Formula; Symmetry; Theory; Mixing enthalpy with respect to P21/c FeSbSe and P21/c FeSbS [meV per atom]
triclinic Fe₄Sb₄SeS₃; P1; GGA-PBEsol; 8.180
triclinic Fe₄Sb₄Se₃S; P1; r²SCAN; 7.568